DFT results

DFT (r2SCAN) run on Ga11InZr4 (I4/mmm) finished: density = 7.36 g/cm³, energy above competing phases = 61 meV/atom, cohesive energy = 3.97 eV/atom, states at Fermi level = 0.37 per eV per atom
DFT (r2SCAN) run on CsSc3Ir11Sb2 (P4/mmm) finished: magnetic moment = 0.0 μB/atom
DFT (r2SCAN) run on NbTiC2 (R-3m) finished: shear modulus = 210 GPa, Young's modulus = 507 GPa
r2SCAN+rVV10 run on In4K5Br9 (I4/mmm) finished: shear modulus = 7 GPa, Young's modulus = 19 GPa